Calculated properties

initially bare tetragonal SrTiO3(001), TiO2-ended, after adsorbing 14.9 HF per nm², 1.21 nm² cell by r2SCAN+rVV10 (remark: a rebuilt layer, which a real surface needn't reach) -> mean Bader atomic charge of added F coordinated to 1 Sr and 2 Ti -0.79 e, mean length of the F–Ti bonds of added F bonded to 1 Sr and 2 Ti 2.091 Å, mean fluorine–strontium bond length for newly added fluorine bonded to 1 strontium and 2 titanium 2.595 Å
amorphous GaZnO_x (Ga/Zn = 1/5), Zn atom (bonded to 4 O and 1 H; to 4 O without the defect; 1.74 Å from the defect) at interstitial H (charge -1; as H on metal; nearest metals Zn at 1.7 Å, Zn at 1.7 Å, Zn at 2.2 Å, Zn at 2.8 Å and Zn at 3.4 Å) by r²SCAN (remark: such values missed their lab check; a learned potential made the glass; usually not the lowest form at this charge) -> QCC C_Q for Zn-67 13.4 MHz, quadrupolar asymmetry parameter η_Q 0.64